First-principles data

## wurtzite AlN [P6$_3$mc], Hf substituting for Al next to Zr substituting for Al, charge -1, spin 1/2, about Cs symmetry, nucleus: Zr with 5 N at 2.11 to 2.67 Å, part of the defect and with the most spin
HSE06 hybrid DFT results
remark: not checked against measurements; the sign means little, as η is near 1
⁹¹Zr nuclear quadrupole coupling constant (NQCC): 26.9 MHz
η$_{EFG}$: 0.95

## amorphous In-Ga-Zn oxide (In:Ga:Zn = 4:1:1), In atom (bonded to 5 O; 3.48 Å from the defect) at an O vacancy (charge +2; the missing O was bonded to 2 In and 1 Ga; nearest metals Ga at 2.2 Å, In at 2.3 Å, In at 2.4 Å, Zn at 3.0 Å and In at 3.0 Å)
r2SCAN meta-GGA results
remark: such values missed their lab check, which had only other elements; a learned potential made the glass; includes a lasting rearrangement of the glass; the sign means little, as η is near 1
QCC C_Q for In-115: -152 MHz
quadrupolar asymmetry: 0.95

## the aqueous conversion of [As(C2O4)2(OH)2]⁻ (octahedral, singlet, ligand bound by 4 carboxyl O) to [As(C2HO4)(C2O4)(OH)3]⁻ (octahedral, singlet, ligand bound by 3 carboxyl O, protonated at carboxyl O), balanced by liquid water; ligand, in any protonation state: oxalate
ωB97M-V/SMD//B3LYP-D4 with no outer waters results
remark: not checked against measurements
standard Gibbs energy difference (products − reactants) at 25 °C: 27.6 kJ/mol

## polar orthorhombic Hf$_{0.5}$Zr$_{0.5}$O$_2$ (space group 29) with cation-site Gd at 12.5% and compensating O vacancies on 3.12% of the O sublattice, biaxially strained (-2%) (001) film, single Hf$_{14}$Zr$_{14}$Gd$_4$O$_{62}$ SQS, coherent polarization reversal, O-crossing path through Pbcm (cation planes traversed)
r²SCAN+rVV10 results
remark: this method missed its lab check; real films switch at far lower fields
forward-switching intrinsic E$_c$, from the steepest gradient of the energy–polarization path: 20.9 MV/cm
intrinsic switching field from the maximum slope of the energy path, backward: 16.8 MV/cm